Computed values

| Formula | Space group | System | Method | Result |
|---|---|---|---|---|
| As4Fe5 | Imm2, no. 44 | - | PBEsol+DMFT | largest paramagnetic-state d-shell local moment at long times 1.824 μB; maximum instantaneous local moment of a d shell 2.359 μB; quasiparticle mass renormalization 3.069 |
| Fe4P2Sc | P42/mnm, no. 136 | ruthenium at the iron position, 1 of 16 replaced | PBEsol+DMFT | largest paramagnetic-state d-shell local moment at long times 1.345 μB; maximum instantaneous local moment of a d shell 2.127 μB |
| Fe11Si5 | Pm-3m | Sb substituting for Si (site 2 of 3), 5% Sb | PBEsol+DMFT | largest paramagnetic-state d-shell local moment at long times 2.387 μB; maximum instantaneous local moment of a d shell 2.633 μB |
| Mo4SSe2Te5 | P3m1 | neutral Mo vacancy (site 1 of 4), 36-atom cell | PBEsol+DMFT | largest paramagnetic-state d-shell local moment at long times 0.244 μB; maximum instantaneous local moment of a d shell 1.801 μB |
| AlMn | P4/mmm, no. 123 | antimony at the aluminum position, 1 of 16 replaced | PBEsol+DMFT | largest paramagnetic-state d-shell local moment at long times 2.272 μB; maximum instantaneous local moment of a d shell 2.768 μB |
| 2H-NbSe2 | - | titanium at the niobium position, 1 of 8 replaced | PBEsol+DMFT | largest paramagnetic-state d-shell local moment at long times 0.299 μB; maximum instantaneous local moment of a d shell 1.714 μB |
| RhCo3 | P4/mmm | (110) surface, 3.6 Å film | PBEsol+DMFT | largest paramagnetic-state d-shell local moment at long times 1.328 μB; maximum instantaneous local moment of a d shell 1.798 μB; quasiparticle mass renormalization 3.963 |
| MgMnF4 | P21/c | Cl substituting for F (next to 1 Mg and 2 Mn), 1 in 24 | PBEsol+DMFT | largest paramagnetic-state d-shell local moment at long times 4.926 μB; maximum instantaneous local moment of a d shell 4.933 μB |
| BiPd5Se2 | I4/mmm, no. 139 | - | PBEsol+DMFT | largest paramagnetic-state d-shell local moment at long times 0.029 μB; maximum instantaneous local moment of a d shell 0.772 μB; quasiparticle mass renormalization 1.051 |
| C4N4NbTa6W | Fmm2, no. 42 | - | PBEsol+DMFT | largest paramagnetic-state d-shell local moment at long times 0.090 μB; maximum instantaneous local moment of a d shell 1.635 μB; quasiparticle mass renormalization 1.010 |
| AsCo2Te2 | P63/mmc, no. 194 | 2D sheet, number of layers: 1 | PBEsol+DMFT | largest paramagnetic-state d-shell local moment at long times 0.098 μB; maximum instantaneous local moment of a d shell 1.347 μB; quasiparticle mass renormalization 1.270 |
| SrNi4O8 | R-3m | Si substituting for Ni (site 1 of 2), 1 in 8 | PBEsol+DMFT | largest paramagnetic-state d-shell local moment at long times 1.679 μB; maximum instantaneous local moment of a d shell 1.772 μB |
| Al3Fe2Mn(101) slab | P4/mmm, no. 123 | film thickness 8.1 Å | PBEsol+DMFT | largest paramagnetic-state d-shell local moment at long times 2.824 μB; maximum instantaneous local moment of a d shell 3.145 μB |
| Co2Ni3 | C2/m, no. 12 | - | PBEsol+DMFT | largest paramagnetic-state d-shell local moment at long times 1.160 μB; maximum instantaneous local moment of a d shell 1.719 μB; quasiparticle mass renormalization 2.724 |
| MnPRb(101) slab | P4/nmm, no. 129 | film thickness 14.5 Å | PBEsol+DMFT | largest paramagnetic-state d-shell local moment at long times 3.119 μB; maximum instantaneous local moment of a d shell 3.345 μB |
| rhombohedral Sb2Te3 | R-3m | Co substituting for Sb, 1 in 14 | PBEsol+DMFT | largest paramagnetic-state d-shell local moment at long times 0.269 μB; maximum instantaneous local moment of a d shell 1.330 μB |
| N7Nb4Ta3 | Amm2, no. 38 | oxygen at the nitrogen position (site 1 of 7), x_O = 7.14% | PBEsol+DMFT | largest paramagnetic-state d-shell local moment at long times 0.024 μB; maximum instantaneous local moment of a d shell 1.571 μB |
| chalcopyrite As2SiZn | I-42d, no. 122 | niobium at the zinc position, x_Nb = 25% | PBEsol+DMFT | largest paramagnetic-state d-shell local moment at long times 0.887 μB; maximum instantaneous local moment of a d shell 1.897 μB |
| layered perovskite Sr2RuO4 | I4/mmm | Y substituting for Sr, 1 in 10 | PBEsol+DMFT | largest paramagnetic-state d-shell local moment at long times 0.948 μB; maximum instantaneous local moment of a d shell 1.753 μB |
| ErFe2Si2 | I4/mmm, no. 139 | neutral erbium vacancy, periodic cell with 25 atoms | PBEsol+DMFT | largest paramagnetic-state d-shell local moment at long times 0.501 μB; maximum instantaneous local moment of a d shell 1.758 μB |
| Cs2F6MnZn | Fm-3m, no. 225 | aluminum at the zinc position, 1 of 4 replaced | PBEsol+DMFT | largest paramagnetic-state d-shell local moment at long times 4.928 μB; maximum instantaneous local moment of a d shell 4.935 μB |
| MnP2Ti6(10-10) slab | P-62m, no. 189 | film thickness 11.7 Å | PBEsol+DMFT | largest paramagnetic-state d-shell local moment at long times 0.459 μB; maximum instantaneous local moment of a d shell 1.890 μB; quasiparticle mass renormalization 1.297 |
| C38-type AlGeMn | - | cobalt at the aluminum position, 1 of 8 replaced | PBEsol+DMFT | largest paramagnetic-state d-shell local moment at long times 2.206 μB; maximum instantaneous local moment of a d shell 2.741 μB |
| Fe2Mn4Ni3Pt(110) slab | P4mm, no. 99 | film thickness 4.0 Å | PBEsol+DMFT | largest paramagnetic-state d-shell local moment at long times 3.925 μB; maximum instantaneous local moment of a d shell 4.007 μB |